First-principles data

[r2SCAN] Pd₂Si (palladium silicide) [P6̄2m, hexagonal], N interstitial (Nᵢ) (remark: with the framework broken): binding energy of an extra nitrogen atom to the host lattice = -1.73 eV
[r2SCAN+rVV10] In₂BiSb [P4̄m2, tetragonal]: modulus of rigidity (G) = 19 GPa, tensile modulus = 50 GPa
[r2SCAN+D4] Tm₃N₂ [R3̄m, rhombohedral] (remark: 4f moments left out; the magnetic order is undecided): max. atomic moment = 0.08 Bohr magnetons, magnetization = 0.02 T, Fermi-level spin polarization magnitude = 5 %, energy of the lowest non-ferromagnetic order relative to the ferromagnetic state = 2 meV per magnetic atom
[HSE06, as a correction to r2SCAN] BiCdS₂Cl [Pnma, orthorhombic], (010) face: E_vac − E_VBM (HSE06) = 6.39 eV, E_vac − EC (HSE06) = 3.61 eV
[r2SCAN] Hf2Os3Al [R-3m], (11-20) surface, slab: large: sulfur adsorption energy calculated with the r²SCAN functional = -2.85 eV
[r2SCAN] PtGe₆₄ [R3̄m, rhombohedral]: calculated bandgap = 0.00 eV
[TASK] Rb3CuO2 [P21/c]: calculated bandgap = 3.12 eV
[r2SCAN+rVV10] NiGa11Se30 [P1]: theoretical density = 5.07 g cm⁻³, signed distance to the hull of all other phases (positive above) = 54 meV atom⁻¹, crystal binding energy relative to isolated atoms = 3.27 eV per atom
[r2SCAN] forsterite (magnesium orthosilicate) [Pnma, orthorhombic], (100) face: electron affinity χ from a semilocal functional = 0.22 eV, E_vac − E_VBM (semilocal DFT) = 5.88 eV
[PBEsol] Ta₄MoC₄ [I4/m, tetragonal]: compression modulus = 299 GPa
[r2SCAN] Cu₂GeSe₄ [I4̄2m, tetragonal]: cell volume per atom = 22.6 A^3/atom
[the study of adsorption in HSE06 (starting from r2SCAN's structures)] Ag₂InGaO₄ [P2/m, monoclinic], (001) face, slab: large (remark: at this coverage): energy of adsorption of CO from the Heyd–Scuseria–Ernzerhof (HSE06) functional = -1.04 eV
[r2SCAN] Ba24Sr7GeO32 [R3m]: E_form = -2.73 eV per atom
[G₀W₀@r2SCAN] In₂TeSe [P6̄m2, hexagonal], start: r²SCAN: min. Eg^dir (G0W0, r2SCAN start) = 0.99 eV, lowest direct bandgap relative to the fundamental bandgap (one-shot GW from r2SCAN) = 0.00 eV
[optB86b-vdW] CrSe2 [P-3m1]: E_exf = 32.9 meV Å⁻²
[r2SCAN] La₂MgNi₉ [R3m, rhombohedral]: theoretical density = 8.04 g cm⁻³, signed distance to the hull of all other phases (positive above) = 4 meV atom⁻¹, crystal binding energy relative to isolated atoms = 4.52 eV per atom, electronic DOS g(EF) = 0.72 per eV per atom
[r2SCAN+rVV10] BaHCl3 [P21/c]: theoretical density = 3.20 g cm⁻³, signed distance to the hull of all other phases (positive above) = 41 meV atom⁻¹, crystal binding energy relative to isolated atoms = 3.73 eV per atom
[r2SCAN+U+rVV10] CuV(PO4)2 [P21/m]: compression modulus = 66 GPa
[vdW-DF3-opt2] Ta2PtSe7 [C2/m]: cell volume per atom = 22.0 A^3/atom
[r2SCAN] PtGe₂ (platinum digermanide) [Fm3̄m, cubic]: theoretical density = 10.38 g cm⁻³, signed distance to the hull of all other phases (positive above) = 67 meV atom⁻¹, crystal binding energy relative to isolated atoms = 4.75 eV per atom, electronic DOS g(EF) = 0.37 per eV per atom
[r2SCAN] SmPt₃Se₄ [Pm3̄n, cubic]: theoretical density = 10.16 g cm⁻³, signed distance to the hull of all other phases (positive above) = 110 meV atom⁻¹, electronic DOS g(EF) = 0.37 per eV per atom
[RPBE] Pr₃InO [Pm3̄m, cubic], (100) face, slab: large: RPBE-calculated nitrogen adsorption energy ΔE_N* = -1.90 eV
[r2SCAN+rVV10] AuIn₃₁Sb₃₂ [P4̄3m, cubic]: compression modulus = 46 GPa
[r2SCAN+rVV10] NaPrTe2 [Fd-3m] (remark: 4f moments left out): net magnetization = 0.00 μB/atom